Task: estimate the r²SCANh result for hexagonal Cs2Ti(TeO3)3 (P6_3/m, hexagonal).
Answer: net moment 0.0 μB/atom

Q: What does r2SCAN give for rhombohedral CoSnF6 (R-3, rhombohedral)?
A: The largest atomic moment is 2.63 μB, the magnetisation is 0.00 T and the lead of parallel spins over the best other order is -2 meV per magnetic atom.

Q: What does r2SCAN give for Ca3Rh4Si4 (I-43m)?
A: The theoretical band gap is 0.0 eV.

Task: estimate the r2SCAN result for trigonal KPt2Zn2 (P-3m1, trigonal).
Answer: shear modulus 7 GPa and Young's modulus 21 GPa